Relaxed structures from a DFT study of the reaction TiF4* → TiF3* + F* on Si-terminated C54-TiSi2(111) precovered with 17.6 H per nm²

They can include metastable forms and reference structures, such as a clean host or a free molecule. Learned potentials proposed many of the starting structures, and made any amorphous part.

A slab (H24Si48Ti24), relaxed in rev-vdW-DF2 with the first 30 atoms held:
96
Lattice="11.8869 0 0 -3.2621 11.4608 0 0 0 25" pbc="T T F"
Si 0.07 2.651 6
Si 6.014 2.651 6
Si 2.945 6.471 6
Si 8.889 6.471 6
Si -0.123 10.292 6
Si 5.82 10.292 6
Si 3.042 1.896 6.934
Si 8.986 1.896 6.934
Si -0.026 5.716 6.934
Si 5.917 5.716 6.934
Si 2.849 9.536 6.934
Si 8.792 9.536 6.934
Ti 5.072 0.384 7.256
Ti 11.016 0.384 7.256
Ti 2.004 4.204 7.256
Ti 7.947 4.204 7.256
Ti -1.065 8.024 7.256
Ti 4.879 8.024 7.256
Ti -0.968 3.448 8.19
Ti 4.975 3.448 8.19
Ti 1.907 7.269 8.19
Ti 7.85 7.269 8.19
Ti -1.162 11.089 8.19
Ti 4.782 11.089 8.19
Si 1.062 1.936 8.512
Si 7.005 1.936 8.512
Si 3.937 5.757 8.512
Si 9.88 5.757 8.512
Si 0.868 9.577 8.512
Si 6.812 9.577 8.512
Si 4.022 1.173 9.439
Si 9.968 1.206 9.426
Si 0.94 5.01 9.419
Si 6.861 5.032 9.425
Si -2.09 8.827 9.42
Si 3.843 8.84 9.416
Si 2.902 3.445 9.724
Si 8.828 3.461 9.725
Si 5.807 7.296 9.698
Si 2.727 11.074 9.704
Si 8.659 11.061 9.679
Si -0.129 7.253 9.757
Si 2.906 6.55 10.563
Si -0.105 2.643 10.734
Si 5.893 2.647 10.662
Si 8.834 6.521 10.697
Si 5.744 10.329 10.669
Si -0.235 10.305 10.763
Ti 1.934 1.12 10.907
Ti 1.799 8.796 10.919
Ti 7.943 1.165 10.977
Ti -1.063 4.972 11.014
Ti 7.801 8.839 11.01
Ti 4.89 4.991 11.075
Ti 10.862 0.341 11.88
Ti 4.989 0.393 11.942
Ti 4.775 8.067 11.912
Si 3.748 2.57 12.038
Ti 1.843 4.149 11.973
Ti 7.676 4.236 11.955
Si 6.776 6.649 12.032
Si 3.68 10.341 12.018
Ti -1.058 7.941 12.061
Si 9.753 2.682 12.288
Si 1.151 6.599 12.257
Si -2.202 10.395 12.27
H 9.126 8.677 12.377
H 5.882 4.438 12.523
H 0.12 4.781 12.455
Si 1.113 1.666 13.204
Si 3.554 5.96 13.175
Si 1.081 9.504 13.228
Si 6.819 9.534 13.235
Si 7.106 1.756 13.265
H 3.085 3.424 13.262
Si 9.862 5.546 13.258
H 0.045 7.006 13.347
H 3.719 7.52 13.434
H 6.547 11.098 13.411
H 11.53 1.172 13.531
H 5.537 1.464 13.509
H 0.908 3.226 13.479
H 8.289 5.305 13.502
H 9.772 7.131 13.523
H 5.267 9.168 13.459
H 0.802 11.049 13.506
H 6.997 3.311 13.574
H -0.399 9.004 13.566
H 9.942 2.816 13.789
H -2.088 10.396 13.776
H 1.765 1.279 14.498
H 1.72 9.073 14.517
H 7.684 1.318 14.575
H 10.382 5.125 14.6
H 3.86 5.536 14.591
H 7.372 9.158 14.577
